First-principles data

## Ca2TeI2 (R-3m)
r2SCAN+rVV10 results
distance between the nearest calcium and iodine atoms: 3.13 Å
distance between the nearest calcium and tellurium atoms: 3.18 Å

## Cs3Y2NpTe6 (C2/m, #12)
r2SCAN+rVV10 results
max. atomic-sphere spin moment m_s: 3.85 μ_B

## MgAg9Zn2 (P4/mmm, #123)
r²SCAN results
Drude plasma frequency: 8.14 eV
rms band velocity at the Fermi level: 12.6 ×10⁵ m/s
λ × ρ_0: 9.69 ×10⁻¹⁶ Ω m²
minimum plasma frequency: 8.07 eV
largest intraband plasma frequency: 8.28 eV
resistivity scaling figure of merit ρλ for the best axis: 9.57 ×10⁻¹⁶ Ω m²

## AgCuZnGeTe4 (I-4, #82)
r2SCAN+rVV10 results
main component V_zz of the EFG tensor at Zn: 1.33 ×10²¹ V/m²
zinc electric field gradient (EFG) asymmetry parameter: 0.00
absolute value of the nuclear quadrupole coupling constant of zinc: 3.93 MHz
Zn NQR frequency ν_NQR (highest line): 1.18 MHz
main component V_zz of the EFG tensor at Ge: 0.77 ×10²¹ V/m²
germanium electric field gradient (EFG) asymmetry parameter: 0.00

## ordered Ba0.375Sr0.625MoO3 (P222, #16)
r2SCAN+U shifted to the HSE06 gap results
n_a(589 nm): 1.36
refractive index for 589 nm light polarised parallel to the b-axis: 2.70
c-axis refractive index at 589 nm: 2.72

## Li3Sc3TiSe8 (R-3m, #166)
r²SCAN results
theoretical direct gap E_g^dir: 0.80 eV

## SrCo2AsP (I4mm)
HSE06 results
theoretical band gap E_g: 0.00 eV

## Na2SrPbF6 (R3, #146)
r2SCAN shifted to the HSE06 gap with spin–orbit coupling results
refractive index for 589 nm light polarised normal to the c axis: 1.58
c-axis refractive index at 589 nm: 1.57

## YSc3Ag2 (Pmc2_1, #26)
r²SCAN results
atomic volume: 23.1 A^3/atom

## gallium vanadate (Cmcm, #63)
r²SCAN results
bulk elastic modulus: 112 GPa

## CaMg14Al (Amm2, #38)
r²SCAN results
absolute value of the nuclear quadrupole coupling constant of aluminum: 6.76 MHz
Al NQR frequency ν_NQR (highest line): 2.03 MHz

## HoNiC2 (Amm2, #38)
r²SCAN results
reflectivity for light of wavelength 450 nm: 33 %
reflectivity for light of wavelength 550 nm: 39 %
reflectivity for light of wavelength 633 nm: 45 %
reflectivity for light of wavelength 650 nm: 45 %